Sc2Mn2Ga2C [C2/m], (100) surface, 13.0 Å film
functional: HSE06
remark: doubtful
electron work function: 3.9 eV